Computed values

According to r2SCAN meta-GGA, the trigonal Ag2 Mg7(10-13) surface (space group P-3m1, no. 164) has a work function of 3.96 eV.

According to RPBE, orthorhombic Ir3 Lu2 Si5 (space group Ibam, no. 72) (remark: +2.82 eV on another face) has an energy of adsorption of OOH (GGA-RPBE) of 2.38 eV.

According to HSE06 hybrid DFT, orthorhombic rubidium calcium bromide (space group Pnma, no. 62) has a calculated band gap of 5.65 eV.

According to HSE06 hybrid DFT, tetragonal Be1 Cu2 Sn1 Te4 (space group I-4, no. 82) has a calculated band gap of 0.75 eV.

According to DFT (PBEsol), the Heusler Ni<sub>2</sub>VAl(211) surface (spin-unpolarized) has a surface energy γ of 2.44 J/m^2.

According to r2SCAN meta-GGA, tetragonal Ag1 Cu15 Ga4 (space group P4/mmm, no. 123) has an E<sub>f</sub> of -0.06 eV atom⁻¹.

At the r2SCAN meta-GGA level, tetragonal Al1 Ca1 O4 Pr1 (space group I4mm, no. 107) shows a D<sub>calc</sub> of 5.44 g/cm³ and a decomposition energy (negative if stable) of 18 meV/atom.

According to r2SCAN meta-GGA, trigonal K3 O6 Os2 Rb1 (space group P-3, no. 147) has a surface V_O formation energy of 3.42 eV.

According to RPBE, orthorhombic Pd2 Sc1 Sn2 (space group Pmmn, no. 59) (remark: −0.16 eV and +0.20 eV on other faces) has a ΔE_H (RPBE) of -0.33 eV.

At the HSE06 hybrid DFT level, orthorhombic N3 V1 Zn2 (space group Cmc2<sub>1</sub>, no. 36) shows a volume of 11.5 Å^3/atom.

According to DD-r2SCANH with spin-orbit coupling, Zn2TaN3 (space group Cmc21) has an energy by which the lowest direct gap exceeds the band gap with the DD-r2SCANH functional of 0.06 eV.

According to r2SCAN meta-GGA, TiSn(BO3)2 (space group R3) has a magnetic moment per atom of 0.00 Bohr magnetons per atom.

At the r2SCAN meta-GGA level, a neutral S monovacancy (V<sub>S</sub>) in hexagonal Cu1 Nb1 S2 (space group P6<sub>3</sub>/mmc, no. 194) shows a vacancy-induced change in total magnetic moment of 0.00 μ_B.

At the r2SCAN+rVV10 level, orthorhombic Cu1 Ge2 Sr3 (space group Pnma, no. 62) shows a D<sub>calc</sub> of 4.57 g/cm³, a decomposition energy (negative if stable) of 56 meV/atom, a cohesive energy of 3.54 eV atom⁻¹ and a DOS at E<sub>F</sub> of 0.57 per eV per atom.

At the r2SCAN meta-GGA level, the Ruddlesden-Popper Ba<sub>2</sub>RuO<sub>4</sub>(001) surface shows a surface energy γ of 0.47 J/m^2.

According to r2SCAN meta-GGA, orthorhombic F5 K1 Sb1 Tl1 (space group Cmcm, no. 63) has a calculated band gap of 4.37 eV.

At the HSE06 hybrid DFT level, ZnAlAsSe (space group Pmm2) shows an E<sub>f</sub> of -0.70 eV atom⁻¹.

According to r2SCAN+U, a neutral Fe monovacancy (V<sub>Fe</sub>) in orthorhombic Cu1 Fe1 O5 P1 (space group Pnma, no. 62) has a vacancy-induced change in total magnetic moment of 6 μ_B.

At the the study of adsorption in HSE06+D4 (starting from r2SCAN's structures) level, the monoclinic C4 Ta1 V5(100) surface (space group C2/m, no. 12) shows an O* adsorption energy ΔE<sub>ads</sub> (hybrid DFT, HSE06+D4) of -2.63 eV.

At the HSE06 hybrid DFT level, triclinic La2 O57 W19 (space group P-1, no. 2) shows a calculated band gap of 0.00 eV.

According to r2SCAN+U with independent particles and HSE06's gap, monoclinic Ca8 Fe6 Hg1 O48 Si16 Zn1 (space group C2, no. 5) (gap: HSE06, wavelength: 589, thickness: 500) has an abs. coeff. (589 nm) of 0.00 per μm, a maximum theoretical power conversion efficiency (PCE) of a solar absorber layer 500 nm thick of 0.2 %, an electronic contribution to the relative permittivity at the independent-particle level of 3.05 and a reciprocal dispersive power of 51.1.

According to r2SCAN meta-GGA, the orthorhombic Ga1 Ir2 Sm2(103) surface (space group Immm, no. 71) has a surface energy γ of 1.34 J/m^2.

According to r2SCAN meta-GGA, orthorhombic As1 In3 Se3 (space group Pmm2, no. 25) has a shear modulus of 15 GPa and a tensile modulus of 38 GPa.

According to r2SCAN+rVV10, tetragonal Be1 Ta2 (space group I4/mcm, no. 140) has a D<sub>calc</sub> of 14.02 g/cm³, a decomposition energy (negative if stable) of -17 meV/atom, a cohesive energy of 7.04 eV atom⁻¹ and a DOS at E<sub>F</sub> of 0.58 per eV per atom.